Computed values

Q: What does PBEsol give for a sheet of MoSe2 (+0.5% uniaxial strain in its plane, at right angles to a shortest lattice vector)?
A: The strain energy is 0.210 meV/atom and the uniaxial stress as force per unit width (positive for tension) is 0.561 N/m.

Task: estimate the AM05 result for GaP (space group R-3m) (+2% biaxial strain in the (11-20) plane, other dimensions held).
Answer: strain energy 9.482 meV/atom and mean biaxial stress (tension positive) 3.467 GPa

Q: What does GFN1-xTB (tight binding) give for ordered Ga₀.₅Al₀.₅P (space group P4̄m2) (biaxially strained by +2% in the (001) plane)?
A: The strain energy is 5.527 meV/atom and the mean biaxial stress (tension positive) is 1.969 GPa.

Q: What does LDA give for ordered PtS₀.₅Se₁.₅ (space group Cm) (biaxially strained by -1.6% in the (100) plane)?
A: The strain energy is 5.408 meV/atom and the mean biaxial stress (tension positive) is -2.874 GPa.

Task: estimate the PBE result for a two-dimensional crystal of CuAlPBr (biaxial strain ε_∥ = -0.5%).
Answer: strain energy 0.423 meV/atom and avg. in-plane σ_2D (tension > 0) -0.329 N/m

Q: What does PBEsol give for ordered Ga₁.₅Al₀.₅O₃ (space group R3) (uniaxial strain ∥ [112̄0]: +2.4%)?
A: The strain energy is 4.921 meV/atom and the applied uniaxial stress (σ > 0 for tension) is 7.212 GPa.

Q: What does PBEsol+D3 give for ZnCd3O4 (space group P-43m) (+1.5% uniaxial strain along [001])?
A: The strain energy is 0.112 meV/atom and the applied uniaxial stress (σ > 0 for tension) is 0.224 GPa.

Task: estimate the PET-OMat-S (machine-learned potential) result for AlAsO4 (space group P3121) (+1% biaxial strain in the (0001) plane).
Answer: strain energy 0.530 meV/atom and mean biaxial stress (tension positive) 0.587 GPa

Task: estimate the PET-MAD-S 1.6 (machine-learned potential) result for Ru2NiAl3 (space group Pmmm) (+2.25% uniaxial strain along [100], other dimensions held).
Answer: strain energy 5.840 meV/atom and applied uniaxial stress (σ > 0 for tension) 6.355 GPa

Task: estimate the r2SCAN result for CaAgAs (space group P63/mmc) (+3% uniaxial strain along [11-20]).
Answer: strain energy 6.098 meV/atom and applied uniaxial stress (σ > 0 for tension) 2.970 GPa

Q: What does PBE give for W₃TlO₉ (space group P6mm) (-3.6% biaxial (101̄0) strain at constant perpendicular cell length) (remark: doubtful)?
A: The strain energy is 62.34 meV/atom.

Q: What does PBE+D3(BJ) give for monoclinic InSe (space group C2/m) (+2.25% biaxial strain in the (010) plane)?
A: The strain energy is 6.656 meV/atom and the mean biaxial stress (tension positive) is 1.783 GPa.

Q: What does revPBE give for Cd₅Sn (space group R32) (biaxially strained by +2% in the (0001) plane) (remark: doubtful)?
A: The strain energy is 3.529 meV/atom.

Q: What does LDA give for LiLaBi₂O₇ (space group I4̄m2) (sheared by +3.6% between the [100] and [001] axes)?
A: The strain energy is 1.141 meV/atom and the τ is 0.702 GPa.

Task: estimate the PBEsol result for CoPtPdZn (space group Pmm2) (+1% biaxial strain in the (100) plane) (remark: doubtful: it includes the strain energy of another functional's geometry).
Answer: strain energy 11.72 meV/atom

Task: estimate the GFN1-xTB (tight binding) result for ordered Sn₀.₅Ge₀.₁₂₅Si₀.₃₇₅ (space group R3m) (biaxially strained by +0.5% in the (0001) plane).
Answer: strain energy 0.123 meV/atom and mean biaxial stress (tension positive) 0.295 GPa

Task: estimate the PBE result for wurtzite ZnS (uniaxial strain ∥ [0001]: -0.5%).
Answer: strain energy 0.221 meV/atom and applied uniaxial stress (σ > 0 for tension) -0.584 GPa

Task: estimate the LDA result for wurtzite Si₀.₅Ge₀.₅ (space group P6₃mc) (+2% strain along [11̄00], no Poisson relaxation).
Answer: strain energy 4.474 meV/atom and applied uniaxial stress (σ > 0 for tension) 3.433 GPa

Q: What does PET-OMat-S (machine-learned potential) give for IrMoO₅ (space group Amm2) (biaxially strained by +1.6% in the (001) plane)?
A: The strain energy is 9.983 meV/atom and the mean biaxial stress (tension positive) is 7.256 GPa.

Q: What does MS2 give for AgCrSeTe (space group R3m) (biaxially strained by +3% in the (0001) plane) (remark: doubtful: it includes the strain energy of another functional's geometry)?
A: The strain energy is 7.682 meV/atom.

Q: What does rSCAN give for MgSiN₂ (space group R3m) (biaxially strained by -3% in the (0001) plane)?
A: The strain energy is 27.74 meV/atom and the mean biaxial stress (tension positive) is -14.47 GPa.

Task: estimate the SevenNet-0 (machine-learned potential) result for HfSiC2 (space group P63mc) (+0.5% biaxial strain in the (10-10) plane).
Answer: strain energy 0.574 meV/atom and mean biaxial stress (tension positive) 1.432 GPa

Q: What does PET-OMat-S (machine-learned potential) give for MgNiCr₄O₈ (space group F4̄3m) (biaxially strained by +2.4% in the (111) plane)?
A: The strain energy is 11.74 meV/atom and the mean biaxial stress (tension positive) is 6.907 GPa.

Task: estimate the PET-OMAD-S (machine-learned potential) result for Ni₃Zn₂Al (space group P4/mmm) (+2.4% strain along [110], no Poisson relaxation).
Answer: strain energy 4.885 meV/atom and applied uniaxial stress (σ > 0 for tension) 5.614 GPa